DFT results

Formula	Space group	Case	Theory	Remark	Result
ZrSn2F8	No. 12	-	r2SCAN+rVV10	-	calculated density 4.34 g/cc; formation energy with respect to competing phases 50 meV atom⁻¹; energy of cohesion 4.96 eV atom⁻¹
Pd7B3	No. 186	(10-10) facet	r²SCAN	on (10−10), O next to Pd, H to B and Pd	dissociative chemisorption energy of H2O with fragments on neighbouring sites at the r²SCAN level -0.17 eV
Sr6Ge5N2	No. 59	-	r²SCAN	-	calculated density 4.62 g/cc; formation energy with respect to competing phases -8 meV atom⁻¹; energy of cohesion 3.83 eV atom⁻¹; density of states at the Fermi energy 0.11 per eV per atom
K2NiF4-type Sr2ZrO4	-	-	r2SCAN+rVV10	-	formation energy -3.4 eV atom⁻¹
Y4Si3	No. 220	-	revTPSS	-	magnetic moment per atom 0.0 μB per atom
Co2PtNb4Se12	C2/m	-	r2SCAN+rVV10	-	formation energy -0.8 eV atom⁻¹
rock-salt ScSe	-	-	r²SCAN	-	magnetic moment per atom 0.0 μB per atom
Zr4Cu2N	No. 227	-	r²SCAN	-	calculated density 7.24 g/cc; formation energy with respect to competing phases -1 meV atom⁻¹; energy of cohesion 5.76 eV atom⁻¹; density of states at the Fermi energy 0.68 per eV per atom
In3GaP4	No. 215	-	r²SCAN	-	calculated density 4.60 g/cc; formation energy with respect to competing phases 19 meV atom⁻¹; energy of cohesion 3.34 eV atom⁻¹
Y2GaGe2	Immm	(011) surface	r²SCAN	-	surface energy γ 1.0 J m-2
Hg2TeCl3	P21/c	(10-2) surface	band alignment (HSE06, as a correction to r2SCAN+rVV10)	-	min(CBO, VBO) with respect to rutile TiO2 (HSE06) -0.84 eV; hole barrier height from rutile TiO2 (HSE06) -0.84 eV; HSE06 conduction band minimum of the most stable surface referenced to the rutile TiO2 CBM 0.47 eV
NbCoGe	No. 62	-	r²SCAN	-	atomic volume 14 Å³/atom
SrRh4As3	Pnma	(100) surface	learned potential, on a structure that it relaxed and DFT didn't	-	ML-potential ΔE_ads(CO) on the ML-relaxed, not DFT-relaxed, structure -1.19 eV
Zr6N5	C2/m	-	r2SCAN, at 300 K with vibrations	-	V(300 K) from r2SCAN with phonon contributions 13.32 Å³/atom
HoY3Fe4Ge8O28	No. 1	-	GGA-PBEsol	-	atomic volume 12 Å³/atom
YAgSe2	No. 19	-	HSE	-	calculated smallest direct gap 1.99 eV
Ca2HgZnSe4	No. 121	-	r²SCAN	-	shear modulus 7 GPa; elastic modulus 19 GPa
As2Se2S	C2/m	-	r²SCAN	-	ε_∞ (r2SCAN) 14.41
HfZrN	No. 31	(011) facet	RPBE	on the Zr side of (011), next to Zr	N2 dissociation TS energy (RPBE) -1.061 eV
ThRuSi3	No. 107	(112) facet	r²SCAN	-	surface energy γ 1.5 J m-2
Cu16Cd7FeO32	I-4	-	r2SCAN+U	the magnetic order is undecided	maximum local moment m_max 4.08 μB; J_s 0.08 T; absolute value of the spin polarization at E_F 39 %; lowest energy among non-FM spin configurations, referenced to FM 2 meV per magnetic atom
TaV2C	No. 164	-	r²SCAN	-	magnetic moment per atom 0.0 μB per atom
AgSbP2Te6	No. 148	(0001) facet	r2SCAN+rVV10	-	ionization energy 5.3 eV
Sc2Au	No. 62	(201) facet	GGA-PBEsol	-	WF 3.4 eV
DyPdCd2	No. 63	-	r²SCAN	-	bulk modulus B 86 GPa
Cd3Zn12MnSe16	No. 217	(100) facet	r²SCAN	-	surface energy γ 0.9 J m-2
Zr2Te	No. 62	-	HSE	-	calculated electronic band gap 0.0 eV
CsAgCO3	No. 73	(001) facet	r²SCAN	-	ionization energy 4.0 eV
TlBa3I7	Cmcm	-	r2SCAN+rVV10	-	atomic volume 50 Å³/atom
Y3Zn4Si4	No. 71	(121) facet	r²SCAN	-	WF 3.9 eV
BaLa4Ag5	P4/mmm	(111) surface	r²SCAN	-	surface energy γ 0.8 J m-2
Pt6ZnSb	No. 225	(331) facet	GGA-PBEsol	-	surface energy γ 1.7 J m-2